Task: estimate the HSE06 hybrid DFT result for MgRh₂Al (P4/mmm, no. 123).
Answer: density of states within about 0.2 eV of the Fermi level 0.226 states/eV per atom and mean Fermi velocity 10.14 10⁵ m/s

Task: estimate the HSE06 hybrid DFT result for Ta2Si3C5 (P3m1).
Answer: lowest optical phonon at the zone centre (negative if imaginary) 58.63 cm⁻¹

Q: What does M06 give for GeBi₄Te₇ (P3̄m1, no. 164) (-3% equibiaxial strain in (0001))?
A: The computed smallest direct gap is 1.936 eV.
Experimentally, unstrained GeBi4Te7 (P-3m1) has a band gap of 0.22 eV (0 K).

Q: What does r2SCAN meta-GGA give for Ag₃NbSeTe₃ (R3m, no. 160)?
A: The computed band gap is 0.36 eV.

Q: What does r2SCAN meta-GGA give for MgAl2SnO6 (R3) (remark: without LO-TO splitting)?
A: The highest zone-center phonon is 712 cm-1.

Q: What does r²SCAN+D4 give for Cs₂AlGaF₈ (I4/mmm, no. 139)?
A: The hole mass (harmonic mean over directions) is 2.237 m_e and the highest zone-centre vibration of the computed cell is 692.2 cm⁻¹.

Task: estimate the DFT (PBEsol) result for Ca₂VO₃ (Immm, no. 71).
Answer: bulk modulus 137 GPa

Q: What does HSE06 hybrid DFT give for AlInPSb (Cm, no. 8)?
A: The volume is 26.9 Å³/atom.

Task: estimate the EAM (force field) result for ZrCuAg (P4/nmm, no. 129).
Answer: elastic constant C44 48.08 GPa, Poisson's ratio (Hill average) 0.369, longitudinal speed of sound in a polycrystal 3.829 km/s, transverse speed of sound in a polycrystal 1.744 km/s and elastic Debye temperature 226.4 K

Task: estimate the r²SCAN+SOC result for ScTaC2 (R-3m) (on the lattice of YTaC2).
Answer: density of states within about 0.2 eV of the Fermi level 0.134 states/eV per atom

Task: estimate the DFT-LDA result for SnIn₄S₇ (P3̄m1, no. 164).
Answer: volume 21.3 Å³/atom

Q: What does Stillinger-Weber (force field) give for CdHgZn₆S₈ (P3m1, no. 156)?
A: The lowest optical phonon at the zone centre (negative if imaginary) is 27.70 cm⁻¹.

Q: What does HSEsol give for AgTaWMo (Pmmm)?
A: The lowest optical phonon at the zone centre (negative if imaginary) is 65.00 cm⁻¹.

Q: What does r2SCAN meta-GGA give for D022-MgAl₃ (remark: without LO-TO splitting)?
A: The highest zone-center phonon is 318 cm-1.

Q: What does PET-OMat-S (machine-learned potential) give for SrHfV₂O₈ (C2/m, no. 12)?
A: The shear modulus (Hill average) is 30.85 GPa, the Young's modulus (Hill average) is 78.00 GPa, the Poisson's ratio (Hill average) is 0.264, the longitudinal speed of sound in a polycrystal is 4.746 km/s, the transverse speed of sound in a polycrystal is 2.686 km/s and the elastic Debye temperature is 352.6 K.

Q: What does HSE06 hybrid DFT give for In₄Se₅S (Pm, no. 6)?
A: The lowest optical phonon at the zone centre (negative if imaginary) is 17.94 cm⁻¹.

Q: What does Stillinger-Weber (force field) give for Cd₂Zn₃SSe₄ (R3m, no. 160) (-3% equibiaxial strain in (112̄0))?
A: The energy relative to the unstrained cell is 17.22 meV/atom and the mean in-plane stress, positive in tension is -3.960 GPa.

Q: What does HSE06 hybrid DFT give for NbRuRhAl (I4̄m2, no. 119)?
A: The elastic constant C13 is 185.2 GPa, the elastic constant C33 is 361.2 GPa, the elastic constant C44 is 116.2 GPa, the Poisson's ratio (Hill average) is 0.302, the longitudinal speed of sound in a polycrystal is 6.514 km/s and the transverse speed of sound in a polycrystal is 3.470 km/s.

Q: What does r2SCAN meta-GGA give for WNbC₂ (R3m, no. 160) (remark: without LO-TO splitting)?
A: The highest zone-center phonon is 716 cm-1.

Task: estimate the Stillinger-Weber (force field) result for Hg₄S₃Te (P3m1, no. 156).
Answer: elastic constant C44 18.51 GPa, Poisson's ratio (Hill average) 0.355, longitudinal speed of sound in a polycrystal 3.280 km/s, transverse speed of sound in a polycrystal 1.555 km/s and elastic Debye temperature 173.7 K

Q: What does DFT (PBEsol) give for HfTi₅C₃N₃ (P4mm, no. 99) (remark: without LO-TO splitting)?
A: The highest zone-center phonon is 678 cm-1.

Q: What does MS2 give for GaAlSb2 (P21/m) (remark: doubtful: it includes the strain energy of another functional's geometry)?
A: The formation energy is -0.06 eV/atom.

Q: What does r2SCAN meta-GGA give for SrMgZn₂F₈ (Cmmm, no. 65) (+2.4% biaxial strain parallel to (001), zero out-of-plane strain)?
A: The lowest optical phonon at the zone centre (negative if imaginary) is 53.50 cm⁻¹, the mean electronic relative permittivity is 2.172 and the long-wavelength refractive index (mean over directions) is 1.474.

Q: What does r²SCAN+D3(BJ) give for TeSe2 (R-3m)?
A: The energy relative to the C2 structure is 18.98 meV/atom.

Q: What does B3LYP give for Be3Zn3SeTe5 (P3m1)?
A: The computed smallest direct gap is 2.289 eV.

Task: estimate the mBEEF result for AgSeO₃ (P2₁/m, no. 11) (using the AgTeO₃ cell parameters).
Answer: computed smallest direct gap 1.015 eV

Task: estimate the PET-OMAD-S (machine-learned potential) result for BaAgZn2 (R3m).
Answer: formation energy -0.17 eV/atom

Q: What does Stillinger-Weber (force field) give for CdZnSe₂ (Pmn2₁, no. 31)?
A: The volume is 25.1 Å³/atom.

Q: What does BEEF-vdW give for InSbCl6 (P312)?
A: The bulk modulus is 13 GPa.

Task: estimate the OFR2 result for ScHf5 (P-62m).
Answer: volume 22.0 Å³/atom

Task: estimate the DFT (PBEsol) result for TaNbZn (P4/nmm, no. 129).
Answer: formation energy 0.12 eV/atom

Task: estimate the r2SCAN meta-GGA result for WRu (Pmma, no. 51).
Answer: density 16.07 g/cm³, mean distance to the nearest neighbour 2.680 Å, lattice constant a 4.401 Å, lattice constant b 2.828 Å, lattice constant c 4.731 Å and mean distance from the Ru site to its 12 nearest neighbours 2.755 Å